With PBEsol + defect scattering theory, we obtain for an oxygen interstitial in Nb in Im3̄m a Δρ_0/c in the dilute limit of 4.41 μΩ cm per at.%.

With PBEsol + defect scattering theory, we obtain for V on Ti's site in TiSi2 in Fddd (with a the shortest axis and c the longest) (remark: not checked against measurements) an average residual resistivity per at.% over crystal directions, dilute limit of 2.70 μΩ cm per at.%.

Calculations on interstitial O in Rh2Si in Pnma with r²SCAN + defect scattering theory (remark: not checked against measurements) yield an average residual resistivity per at.% over crystal directions, dilute limit of 50.0 μΩ cm per at.%, a residual resistivity increase per at.% of defects along [100], dilute limit of 50.6 μΩ cm per at.%, a b-axis residual resistivity per atomic percent in the dilute limit of 56.4 μΩ cm per at.% and an out-of-plane (c-axis) residual resistivity per at.%, dilute limit of 42.8 μΩ cm per at.%.

Calculations on a native tungsten interstitial in WSi₂ in I4/mmm with RPBE + defect scattering theory (remark: not checked against measurements; only the initial slope, as a whole at.% may add far less; a host atom left its site as it relaxed) yield an average residual resistivity per at.% over crystal directions, dilute limit of 137 μΩ cm per at.%.

Calculations on a niobium-for-nickel substitution in NiSi in Pnma with PBEsol + defect scattering theory (remark: not checked against measurements) yield an average residual resistivity per at.% over crystal directions, dilute limit of 33.0 μΩ cm per at.%.

Calculations on Ru on Al's site in CuAl in C2/m (the 4i Al site whose nearest neighbor is Cu at 2.43 Å, cell with β = 125°) with r²SCAN + defect scattering theory (remark: not checked against measurements) yield an average residual resistivity per at.% over crystal directions, dilute limit of 26.0 μΩ cm per at.%, a residual resistivity increase per at.% of defects along [100], dilute limit of 28.2 μΩ cm per at.%, a b-axis residual resistivity per atomic percent in the dilute limit of 22.5 μΩ cm per at.% and an out-of-plane (c-axis) residual resistivity per at.%, dilute limit of 24.2 μΩ cm per at.%.

With r²SCAN + defect scattering theory, we obtain for W on Al's site in IrAl in Pm-3m (remark: not checked against measurements; may not be converged with the cell's size; spin-orbit coupling would change it) a Δρ_0/c in the dilute limit of 64.2 μΩ cm per at.%.

With RPBE + defect scattering theory, we obtain for fluorine displaced off-center from the molybdenum lattice site in Mo in Im3̄m a Δρ_0/c in the dilute limit of 10.2 μΩ cm per at.%.